formula & theory & C–H distance in the transition state, breaking bond [angstrom] & length of the forming H-O bond in the transition state [angstrom] & absolute value of the transition-state imaginary frequency, frozen slab [1/cm] & total net Bader charge of the adsorbed species in the TS geometry [e] & ΔZPE‡ (forward) [eV] \\
\hline
conversion of adsorbed CH$_{3}$C(O)$_{2}$CHC(CH$_{3}$)O and adsorbed oxygen into adsorbed CH$_{3}$C(O)$_{2}$CHC(CH$_{2}$)O and adsorbed OH on Ru(10-15) & rev-vdW-DF2 & 1.49 & 1.16 & 1089 & -2.19 & -0.13 \\